1. InP (indium phosphide) in F-43m, No. 216, ordered alloy with Sb substituting for 1 of 8 P atoms, charge-neutral In₈P₇Sb cell with F-43m symmetry, sheared on the (111) plane in the [11-2] direction, remaining stresses relaxed to zero: RPBE true shear stress at a shear strain of 21% 3.22 GPa, true shear stress at a shear strain of 24.5% 3.47 GPa, true shear stress at a shear strain of 28% 3.65 GPa, true shear stress at a shear strain of 31.5% 3.69 GPa, true shear stress at a shear strain of 33.2% 3.62 GPa, true shear stress at a shear strain of 35% 3.52 GPa